DFT results

We ran AM05 on orthorhombic K2Na2MgZn3P4 (No. 42) and found that its mixing energy relative to KNaMg2P2 and KNaZn2P2 in the P4mm structure is 0.613 meV per atom.